Simulation summary

## LaCr4Se8 (R-3m), spins ferromagnetic
LAK results
density of states N(E) averaged over approximately EF ± 0.4 eV: 0.269 states/eV per atom
spin polarization ratio near the Fermi energy: 76.29 %
max. atomic spin moment ms: 3.124 μB

## Sc2In3YN6 (No. 156)
WC results
computed Eg^dir: 1.462 eV

## CuV3O8 (No. 12), ε_biax = +1% in the (010) plane, all other strains zero
r2SCAN+D3(BJ) results
density of states N(E) averaged over approximately EF ± 0.4 eV: 0.234 states/eV per atom
spin polarization ratio near the Fermi energy: 16.42 %
max. atomic spin moment ms: 0.780 μB

## Lu4Sn3PbO14 (R-3m)
MACE-MPA-0 (machine-learned potential) results
lowest Γ-point phonon frequency excluding acoustic modes (imaginary reported as negative): 38.99 cm^-1

## bcc Ar (No. 229)
SCAN results
computed band-gap energy: 9.4 eV
measured: Ar (solid, Fm-3m): band gap 14.16 eV

## Ga2Si2O7 (C2/m), -3.6% uniaxial strain along [001], other dimensions held
DFT (r2SCAN) results
computed band-gap energy: 4.7 eV

## LaPdSi2 (No. 63)
HSE12+SOC results
average volume per atom: 19 Å³/atom

## BaTi2PbO6 (No. 123)
SevenNet-0 (machine-learned potential) results
formation enthalpy: -2.7 eV/atom

## La4As2SSe2 (No. 12), -1% [010] uniaxial strain
DFT-PBEsol results
density of states N(E) averaged over approximately EF ± 0.2 eV: 0.393 states/eV per atom
elastic strain energy: 0.618 meV per atom
uniaxial stress σ (positive in tension): -0.683 GPa

## Ta3Ni (No. 223), constrained to the Ta3Ru lattice
DFT (r2SCAN) results
magnetic moment: 0.0 μB per atom

## ZrTiS4 (C2/m)
DFT (r2SCAN) results
formation enthalpy: -1.5 eV/atom

## Pt3Tl2SeS (No. 160)
DFT (r2SCAN) results
remark: doubtful: it relaxed to a cell whose proportions differ from the given one's by over 8%
density of states N(E) averaged over approximately EF ± 0.2 eV: 0.540 states/eV per atom
shear modulus (VRH average): 9.14 GPa
Young's modulus E in the Hill approximation: 25.05 GPa
second-order elastic constant C11: 90.43 GPa
second-order elastic constant C12: 81.13 GPa
second-order elastic constant C13: 24.18 GPa

## Ti2Co3NiSiGe3 (No. 1), +2% [100] uniaxial strain
hybrid DFT (HSE06) results
average volume per atom: 13 Å³/atom

## Sn2Hg3Se2Te3 (No. 44)
DFT (r2SCAN) results
formation enthalpy: -0.2 eV/atom

## Au2CuIn2 (No. 12)
PET-OMat-S (machine-learned potential) results
remark: doubtful: it relaxed to a cell whose proportions differ from the given one's by over 8%
lowest Γ-point phonon frequency excluding acoustic modes (imaginary reported as negative): 35.00 cm^-1

## C6N6O3 (No. 4), +0.75% (001) biaxial strain
HSE06+D3(BJ) results
remark: doubtful
harmonic average of the effective mass of holes over crystal directions: 6.130 m_e

## Ag2InO4 (I41/a)
DFT (r2SCAN) results
density of states N(E) averaged over approximately EF ± 0.4 eV: 0.470 states/eV per atom

## Cd4SSe3 (No. 123)
DFT (r2SCAN) results
remark: doubtful: it includes the strain energy of another functional's geometry
formation enthalpy: -0.7 eV/atom

## CoRuAl (I4mm)
revTPSS results
magnetic moment: 0.7 μB per atom

## CoPtNi2Si4 (No. 107), +2.4% (001) biaxial strain
LDA (VWN) results
density of states N(E) averaged over approximately EF ± 0.2 eV: 0.382 states/eV per atom

## TiWNi2Si2 (No. 11), pressurized to 2.5 GPa
vdW-DF3-opt2 results
density of states N(E) averaged over approximately EF ± 0.4 eV: 0.619 states/eV per atom

## Pb3MoO6 (No. 12)
hybrid DFT (HSE06) results
E_onset (α = 10 μm⁻¹): 3.079 eV
reflectance R at λ = 589 nm: 21.27 %
589 nm refractive index: 2.712
imaginary part of the refractive index at 589 nm: 0.003
193 nm refractive index: 1.951
imaginary part of the refractive index at 193 nm: 1.367

## NiCo2Cu2Al (No. 44)
r2SCAN+rVV10 results
remark: doubtful: it includes the strain energy of another functional's geometry
formation enthalpy: 0.0 eV/atom

## Cu2ZnVS4 (No. 121)
PET-OMat-S (machine-learned potential) results
remark: without LO-TO splitting
highest-frequency Γ mode without LO–TO splitting: 399 cm^-1